Compound, Symmetry, Case, Theory, Remark, Result
"TiN (100), bare", -, "reaction RuO4 → RuO3* + O* at a full inhibitor layer of butanethiol (bound by BuSH → C4H9S* + ½ H2; 5.6 per nm²), less one molecule per cell,, supercell area of 1.78 nm²", r²SCAN+rVV10, "its electronic state is in doubt; the inhibitors move aside, over an unknown barrier; the reference layer relaxed to a lower form", r‡(Ru–O) for the reacting atoms 3.03 Å; r‡(O–Ti) for the reacting atoms 2.50 Å
gas-phase dissociative ionization e⁻ + TaCl4(NHtBu) → TaCl3(NHtBu) + Cl⁺ + 2 e⁻, -, -, ωB97M-V//ωB97X-D3(BJ), not checked against measurements, thermochemical threshold at 0 K 16.63 eV
w-AlN:La with La at 8.33% of cation sites, -, "stress-free, Al44La4N48 SQS supercell, one configuration", DFT (PBEsol), not checked against measurements, lattice constant a 3.187 Å; unit-cell dimension along the c axis 5.077 Å
polar orthorhombic (Pca21) HfO2 with La on 12.5% of the cation sites and compensating vacancies on 3.12% of the O sites, -, "σ = 0, Hf28La4O62 SQS (one configuration), monodomain, direction 1 = longest axis, direction 3 = +P defined from the fluorite structure", DFT (r2SCAN), not checked against measurements, piezoelectric tensor component e33 -0.30 C/m²; piezoelectric tensor component e31 -1.28 C/m²; piezoelectric tensor component e32 -1.15 C/m²; piezoelectric tensor component e15 -0.20 C/m²; piezoelectric tensor component e24 0.58 C/m²
"yttrium and niobium co-doped ZrO2, monoclinic P21/c polymorph, 6.25% and 6.25% of cation sites respectively", -, "epitaxial constraint: polar phase (001), biaxial strain -2%, orientation of lowest energy for this phase, 1 SQS, Zr28Y2Nb2O64", r²SCAN+rVV10, -, "monoclinic angle β 97.8 deg; V per cation 34.12 Å³; average in-plane stress (positive = tensile, negative = compressive) -9.4 GPa"
F-precovered Ir(111) (13.6 × 10¹⁴ F cm⁻²): H2* → 2 H*, -, A = 1.03 nm², rev-vdW-DF2, not checked against measurements, "surface reaction energy ΔE, each adsorbate in its own cell -0.06 eV"
Y-decorated O vacancy (2 adjacent Hf replaced with 2 Y) in the vicinity of the a-HfO2-on-a-InGaZnO4 interface, -, 0.0 angstroms inside the HfO2 (amorphous) from interface 1, hybrid DFT (HSE06), one site in one model; shallow levels aren't counted; a nearby site is lower; a lower state of another sort isn't counted; includes a wider rearrangement of the stack, most stable charge state over the full E_F range of the a-InGaZnO4 bandgap 0.00 e
alpha-Si3N4, "P31c, no. 159", "Bi dopant on a Si site (BiSi), 6c Wyckoff site, 4 N neighbors, mean distance 1.74 Å", DD-RSH-CAM, -, minimum Bi–N interatomic distance in charge state -5 2.40 Å; magnitude of the Bi displacement from its lattice site for defect charge -5 1.94 Å
an extra H atom in amorphous Pd78Cu6Si16, -, mean over cells, DFT (r2SCAN), this method missed its lab check on diffusion barriers; leaves out a cell whose lowest site has an imaginary mode; a learned potential made the glass, zero-point correction to the solution energy at the most stable site (from H2 gas) 0.00 eV; zero-point correction to the activation energy of diffusion 0.03 eV
process RhHCl2(g) + e⁻ → RhHCl(g) + Cl⁺(g) + 2e⁻, -, -, r²SCAN-D4//ωB97X-D3(BJ), not checked against measurements; a ground state's spin is unsure, thermochemical threshold at 0 K 16.40 eV
α-cristobalite SiO2(101) at a single-silanol coverage of 4.9 groups/nm², -, "etch step (*O)Si(CH3)3 + H2O(g) → *OH + Si(CH3)3(OH)(g) (H2O breaking the last Si-O back bond), in-plane cell area of 1.63 nm²", HSE06-D3(BJ)//r²SCAN+rVV10 with a ωB97M-V cluster correction, not checked against measurements, ΔE_ads prior to reaction (< 0 when bound) -0.62 eV; net energy change from isolated reactants to isolated products 0.52 eV; energy change on forming the adsorbed products from the separated reactants -0.42 eV; desorption energy of the gas-phase product 0.93 eV
GaN/Si3N4 heterostructure formed on the polar surfaces of GaN, -, N atom (bonded to 3 Si at 1.81 to 1.83 Å; 4.4 Å from the defect's centre; 2.0 Å into the amorphous Si3N4 from the interface at the N face (000-1) of GaN) at an N vacancy (charge +1; 5.5 Å into the amorphous Si3N4 from the interface at the Ga face (0001) of GaN) in a stack, HSE06 ΔSCF, atoms' shifts narrowly missed their lab check; one small model of the interface, defect-induced shift in the N 1s binding energy of the same atom 2.21 eV
hydroxylated (010) face of β-phase Ga2O3 with singly coordinated OH at 5.8 nm⁻² and bridging OH at 5.8 nm⁻², -, "band of the antisymmetric Ga-O stretch of OH bonded to two Ga (mixed with the skeletal bend at OH bonded to two Ga; Ga-O stretch of OH bonded to Ga; 8 modes per cell), simulation cell of 1.4 nm²", r²SCAN+rVV10, "such values missed their lab check in r2SCAN+rVV10; noisy force constants; less sure, as it couples to atoms that were held", intensity-weighted mean harmonic frequency 591 1/cm; ω_harm (D in place of H) 569 1/cm
Zn-Zr co-doped wurtzite GaN with 16.7% Zn and 16.7% Zr on the cation sites, -, "(0001) epitaxial film, -2% biaxial strain, alloy modeled by one Ga32Zn8Zr8N48 SQS", DFT (r2SCAN), not checked against measurements, kt2 (electromechanical coupling) 3.1 %
the reaction Mo(CH2CHCH2)(Cp)* → Mo(CH2CHCH2)* + (Cp)* on Mo(321), -, -, RPBE//rev-vdW-DF2, "the barrier may be too low, as DFT didn't follow the whole path; the barrier may be far too high, as the path may not begin at the reactant's lowest pose", transition-state energy relative to the adsorbed reactant 0.47 eV
the gas-phase dissociative electron attachment e⁻ + Mo(CO)(CNMe) → Mo(CO) + CNMe⁻ (as loosely held pieces), -, CNMe: methyl isocyanide, ωB97M-V//ωB97X-D3(BJ), not checked against measurements; a ground state's spin is unsure, thermochemical threshold at 0 K 1.79 eV